the gas-phase reaction [BCl2(NMe2)]2 → 2 BCl2(NMe2)
functional: CCSD(T)//PBE0-D3(BJ)
remark: not checked against measurements
dissociation enthalpy at 298 K: 73.0 kJ mol⁻¹